Calculated properties

formula	system	method	remark	min(a_pc, b_pc, c_pc) [Å]	pseudocubic lattice parameter b_pc, with a_pc ≤ b_pc ≤ c_pc [Å]	longest pseudocubic axis [Å]
monoclinic (P21/c) ZrO2 with Y on 6.25% of the cation sites and Ta on 6.25% of the cation sites	stress-free, one quasi-random Zr28Y2Ta2O64 cell	r2SCAN	not checked against measurements	5.159	5.230	5.335
polar orthorhombic (Pca21) Hf0.5Zr0.5O2 with Ge on 6.25% of the cation sites	clamped to the polar phase's (001) plane at +2% biaxial strain, in its own lowest orientation, one quasi-random Hf15Zr15Ge2O64 cell	PBEsol	not checked against measurements	4.961	5.115	5.372
Al-doped monoclinic Hf0.5Zr0.5O2 (P21/c) with 6.25% of cation sites doped, charge-compensating O vacancies on 1.56% of O sites and uncompensated O vacancies on a further 1.56%	unstressed, disorder represented by a single Hf15Zr15Al2O62 quasirandom cell	r2SCAN+rVV10	not checked against measurements	5.099	5.164	5.268
La-doped monoclinic Hf0.5Zr0.5O2 (P21/c) with 6.25% of cation sites doped, charge-compensating O vacancies on 1.56% of O sites and uncompensated O vacancies on a further 3.12%	unstressed, disorder represented by a single Hf15Zr15La2O61 quasirandom cell	r2SCAN	not checked against measurements	5.141	5.242	5.310
tetragonal (P42/nmc) ZrO2 with Y on 12.5% of the cation sites, Si on 6.25% of the cation sites and compensating vacancies on 3.12% of the O sites	stress-free, one quasi-random Zr26Y4Si2O62 cell	r2SCAN+rVV10	not checked against measurements	5.109	5.142	5.148
tetragonal Hf0.5Zr0.5O2:Ce (P42/nmc, Ce at 6.25% of cations)	-2% biaxial strain relative to the polar phase's (001) plane, lowest-energy orientation for this phase, one Hf15Zr15Ce2O64 SQS cell	PBEsol	not checked against measurements	4.960	5.124	5.155
La/P co-substituted HfO2 (monoclinic, P21/c) with cation fractions of 9.38% and 9.38%, respectively	unstressed, disorder represented by a single Hf26La3P3O64 quasirandom cell	r2SCAN+rVV10	not checked against measurements	5.142	5.227	5.354
undoped tetragonal HfO2 (P42/nmc) with charge-uncompensated vacancies on 1.56% of O sites	pseudomorphic to the polar phase's (111) plane biaxially strained by 0%, adopting its own minimum-energy orientation, Hf32O63 cell	r2SCAN	not checked against measurements	5.052	5.053	5.201